Formula	System	Method	Remark	Result
V_Ga–3H near the a-Al₂O₃/a-InGaZnO₄ interface	at a depth of 0.4 Å in amorphous InGaZnO₄ from interface 1	HISS	one site in one model; includes a wider rearrangement of the stack; the same calculation in HSE06 missed its lab check	+4/0 trap level above the valence band edge of amorphous InGaZnO₄ 1.83 eV
N-for-O substitution with extra F near the interface of a-SiO₂ capping a-InGaZnO₄ (model 2)	at a depth of 1.5 Å in amorphous InGaZnO₄ from interface 1	HSE06	one site in one model; includes a wider rearrangement of the stack; an unsure charge correction; this method missed its lab check	+3/+2 trap level above the valence band edge of amorphous InGaZnO₄ 1.04 eV
near-interfacial V_O in an amorphous HfO₂/InGaZnO₄ bilayer, both layers amorphous	a-InGaZnO₄ side, 2.0 Å from interface 2, local coordination 2 Ga + 1 In + 1 Zn	r2SCAN	one site in one model; one charge is only metastable; the glass itself may hold the carrier; a nearby site is lower; a lower state of another sort isn't counted; not converged with the cell's size; a lower structure may be missing; the same calculation in HSE06 missed its lab check	+2/0 trap level above the valence band edge of amorphous InGaZnO₄ 2.10 eV